At the DFT (LDA) level, Nb8Mn3Fe5 (Pm-3m) shows a magnetic moment per atom of 0.3 μB/atom. At the r2SCAN+D3(BJ) level, monoclinic Pd4TeSe3I8 (No. 8) shows an atomic volume of 29 Å³/atom. According to r2SCAN+D4, a (110)-oriented surface of tetragonal AgCu4 (No. 139) (film thickness 7.5 Å) has a surface energy σ of 1.7 J m⁻². At the DFT (r2SCAN) level, a (001)-oriented surface of cubic aluminium (Al) (No. 213) (film thickness 6.9 Å) shows a surface energy σ of 0.9 J m⁻². In the lab, Al (Fm-3m) shows a mean surface energy of 0.98 J/m² (crystal-vapor). At the DFT (r2SCAN) level, a neutral vacancy on the palladium sublattice in AuCu3-type NpPd3 (supercell of 32 atoms) shows a density of electronic states g(E) within roughly 0.4 eV on either side of the Fermi level of 0.957 states/eV per atom, a cell spin magnetic moment of 0.000 Bohr magnetons and a largest single-site spin moment (m_max) of 3.679 Bohr magnetons. According to DFT-PBEsol, orthorhombic Y2Cu4Al3Ga (No. 38) has a density of electronic states g(E) within roughly 0.4 eV on either side of the Fermi level of 0.467 states/eV per atom. According to r2SCAN+D3(BJ), a calcium-for-magnesium substitution in monoclinic magnesium pyrovanadate (Mg2V2O7) (No. 15) (on 1 of 8 sublattice sites) has a computed largest energy gap near the Fermi level of 3.456 eV and a computed E_gap (HOMO-LUMO) of 3.456 eV. According to r2SCAN0, neutral selenium on the tellurium site in tetragonal Zn4S2SeTe (No. 115) (supercell of 32 atoms) has a computed largest energy gap near the Fermi level of 2.897 eV and a computed E_gap (HOMO-LUMO) of 2.897 eV. At the DFT-PBEsol level, a (110)-oriented surface of B27 titanium monosilicide (film thickness 9.5 Å) shows a surface energy σ of 2.1 J m⁻². At the DFT-PBEsol level, a (010)-oriented surface of monoclinic La3Co2Ni4 (No. 12) (film thickness 5.9 Å) (remark: doubtful: the cell isn't fully relaxed) shows a computed bandgap of 0.0 eV. At the r2SCAN+rVV10+SOC level, orthorhombic ScHfZr2 (No. 62) shows a density of electronic states g(E) within roughly 0.4 eV on either side of the Fermi level of 0.929 states/eV per atom. According to MACE-MPA-0 (machine-learned potential), neutral selenium on the sulfur site (site 4 of 5) in monoclinic Cd2Zn4S5Se (No. 8) (pure-element reservoirs, 36-atom supercell) has a formation energy E_f of 0.1 eV. At the HSEsol level, the (100) surface of La4Ag2O (I4/mmm) (12.4 Å film) shows a work function φ of 2.6 eV. According to vdW-DF2, Fe2P-type Pt2Ge (P-62m) has an atomic volume of 18 Å³/atom. According to HSEsol, triclinic ScCu5Ga6Si (No. 1) (middle pair) (remark: doubtful: it includes the strain energy of another functional's geometry) has a pair interaction energy (negative = attractive) of -0.021 eV. At the hybrid DFT (HSE06) level, a lead-for-tin substitution (site 1 of 4) in orthorhombic Ba2Ga3Sn5 (No. 21) (on 1 of 15 sublattice sites) shows a substitutional energy of 0.1 eV.